DFT results

We ran DFT (PBE) on copper alloyed with 0.11% zirconium and having 200 nm grains with Σ5(310) boundaries and found that its activation energy for diffusion of matrix atoms in the solute-covered GB is 1.36 eV and its segregation energy (E<sub>segr</sub>) is -1.80 eV.